Simulation summary

HSE06 run on interstitial H2 in low-density a-InGaZnO4 (4.75 g/cm³), mean over sites beside voids (remark: a learned potential made the glass; not checked against measurements) finished: lowest single-hop barrier (charge 0, from H2 to one H on metal and a hydroxyl) = 0.37 eV
HSE06 run on two H trapped at one O vacancy in amorphous In–Ga–Zn–O with an In:Ga:Zn cation ratio of 1:1:4, per-site values, averaged (remark: a learned potential made the glass; not checked against measurements; a larger cell would probably lower r2SCAN's barrier at some sites) finished: lowest single-hop barrier (charge 0, from two H on metals to H2) = 1.64 eV
HSE06 run on H interstitial in amorphous In-Ga-Zn-O (In:Ga:Zn = 3:2:1), arithmetic mean of 4 sites, each with 2 In and 1 Zn adjacent to the hydroxyl group's O atom (remark: a learned potential made the glass; not checked against measurements) finished: lowest single-hop barrier (charge +1, the proton moves to another O) = 0.67 eV
DD-PBE0 run on V_O in a-In-Ga-Zn-O (In:Ga:Zn = 2:3:1), per-site values, averaged (remark: a learned potential made the glass; not checked against measurements) finished: lowest single-hop barrier (charge +2, the vacancy moves) = 0.66 eV
DD-PBE0 run on H interstitial in amorphous In-Ga-Zn-O (In:Ga:Zn = 2:1:3), per-site values, averaged (remark: a learned potential made the glass; not checked against measurements; only 10 of 28 sites gave a value; in r2SCAN it would probably ionise first at some sites; a larger cell would probably lower r2SCAN's barrier at most sites) finished: lowest single-hop barrier (charge -1, from H on metal to a hydroxyl) = 1.05 eV
HISS run on interstitial H in amorphous In-Ga oxide (In:Ga = 3:1), mean over sites (remark: a learned potential made the glass; not checked against measurements; in r2SCAN it would probably ionise first at some sites) finished: lowest single-hop barrier (charge -1, H moves among the metals) = 0.82 eV
DD-PBE0 run on oxygen vacancy in amorphous In–Zn–O (In:Zn = 1:1), per-site values, averaged (remark: a learned potential made the glass; not checked against measurements; only 8 of 28 sites gave a value; in r2SCAN it would probably ionise first at most sites; a larger cell would probably lower r2SCAN's barrier at most sites) finished: lowest single-hop barrier (charge 0, the vacancy moves) = 1.95 eV
HISS run on two H trapped at one O vacancy in amorphous In–Ga–Zn–O with an In:Ga:Zn cation ratio of 4:2:3, per-site values, averaged (remark: a learned potential made the glass; not checked against measurements; in r2SCAN it would probably ionise first at some sites; a larger cell would probably lower r2SCAN's barrier at some sites) finished: lowest single-hop barrier (charge 0, from two H on metals to one H on metal and a hydroxyl) = 1.14 eV
HSE06 run on V_O+H complex in a-InZnO with In:Zn = 2:1, mean of 3 sites, each with 3 In nearest neighbours (remark: a learned potential made the glass; not checked against measurements; in r2SCAN it would probably ionise first at some sites) finished: lowest single-hop barrier (charge +1, H moves among the metals) = 1.38 eV
DD-PBE0 run on V_O in a-In-Ga-Zn-O (In:Ga:Zn = 5:1:6), per-site values, averaged (remark: a learned potential made the glass; not checked against measurements) finished: lowest single-hop barrier (charge +2, the vacancy moves) = 0.54 eV
DD-PBE0 run on V_O in a-In-Ga-Zn-O (In:Ga:Zn = 5:1:3), per-site values, averaged (remark: a learned potential made the glass; not checked against measurements) finished: lowest single-hop barrier (charge +2, the vacancy moves) = 0.66 eV
DD-PBE0 run on interstitial H in amorphous In-Ga-Zn oxide (In:Ga:Zn = 1:3:2), mean over sites (remark: a learned potential made the glass; not checked against measurements; in r2SCAN it would probably ionise first at some sites; a larger cell would probably lower r2SCAN's barrier at some sites) finished: lowest single-hop barrier (charge -1, from H on metal to a hydroxyl) = 1.14 eV
HISS run on an O vacancy holding two H in amorphous In-Ga-Zn oxide (In:Ga:Zn = 1:3:6), mean over sites (remark: a learned potential made the glass; not checked against measurements; a larger cell would probably lower r2SCAN's barrier at some sites) finished: lowest single-hop barrier (charge 0, from two H on metals to H2) = 1.58 eV
DD-PBE0 run on H interstitial in amorphous In-Ga-Zn-O (In:Ga:Zn = 3:1:2), per-site values, averaged (remark: a learned potential made the glass; not checked against measurements; only 8 of 28 sites gave a value; in r2SCAN it would probably ionise first at some sites; a larger cell would probably lower r2SCAN's barrier at most sites) finished: lowest single-hop barrier (charge -1, from H on metal to a hydroxyl) = 1.30 eV
r²SCAN run on oxygen vacancy in amorphous In–Ga–O (In:Ga = 1:5), per-site values, averaged (remark: a learned potential made the glass; not checked against measurements) finished: lowest single-hop barrier (charge +2, the vacancy moves) = 0.67 eV
HSE06 run on V_O+H complex in a-GaZnO with Ga:Zn = 1:5, site-averaged (5 sites) with 1 Ga + 3 Zn in the surrounding shell (remark: a learned potential made the glass; not checked against measurements) finished: lowest single-hop barrier (charge +1, H moves among the metals) = 1.59 eV
HSE06 (relaxed in HSE06) run on oxygen vacancy in amorphous In–Zn–O (In:Zn = 1:3), per-site values, averaged (remark: a learned potential made the glass; not checked against measurements) finished: lowest single-hop barrier (charge +2, the vacancy moves) = 0.58 eV
HSE06 run on two H trapped at one O vacancy in amorphous In–Ga–Zn–O with an In:Ga:Zn cation ratio of 1:2:1, per-site values, averaged (remark: a learned potential made the glass; not checked against measurements) finished: lowest single-hop barrier (charge 0, from two H on metals to one H on metal and a hydroxyl) = 1.16 eV, lowest single-hop barrier (charge 0, H moves among the metals) = 0.66 eV
HISS run on oxygen vacancy in amorphous In–Ga–O (In:Ga = 2:1), per-site values, averaged (remark: a learned potential made the glass; not checked against measurements) finished: lowest single-hop barrier (charge +2, the vacancy moves) = 0.61 eV
HISS run on an O vacancy holding one H in amorphous In-Zn oxide (In:Zn = 1:5), mean over sites (remark: a learned potential made the glass; not checked against measurements) finished: lowest single-hop barrier (charge +1, H moves among the metals) = 1.29 eV
HSE06 (relaxed in HSE06) run on V_O+H complex in a-InGaO with In:Ga = 1:1, per-site values, averaged (remark: a learned potential made the glass; not checked against measurements; in r2SCAN it would probably ionise first at some sites) finished: lowest single-hop barrier (charge +1, from H on metal to a hydroxyl) = 1.19 eV, lowest single-hop barrier (charge +1, H moves among the metals) = 1.57 eV